{"formula": "TaAl3 (tantalum trialuminide)", "sg": "I4/mmm", "case": "D0₂₂, [001] uniaxial compression, all other stress components zero", "xc": "r²SCAN", "bond distance r_Ta–Al (bond stretched most by the load, compressive strain 0%) [Å]": 2.710, "bond distance r_Ta–Al (bond stretched most by the load, compressive strain 0.8%) [Å]": 2.714, "bond distance r_Ta–Al (bond stretched most by the load, compressive strain 2%) [Å]": 2.720, "bond distance r_Ta–Al (bond stretched most by the load, compressive strain 4%) [Å]": 2.731, "bond distance r_Ta–Al (bond stretched most by the load, compressive strain 6%) [Å]": 2.744, "bond distance r_Ta–Al (bond stretched most by the load, compressive strain 8%) [Å]": 2.760}